DFT results

O jump via O-Si(IV)-O in model B of amorphous SiO₂ (around site 60, Si-O-Si bond angles 130° and 141°) by hybrid DFT (HSE06) -> migration energy barrier 2.46 eV
silicon atom jump along the Si(I)–O–Si(III) linkage (across 28, 150° Si–O–Si angle) at the -3.0%-strained model G interface between Si(110) and SiO₂ by r²SCAN (VASP, on a learned potential's structure, mesh: 2) -> migration energy barrier 2.25 eV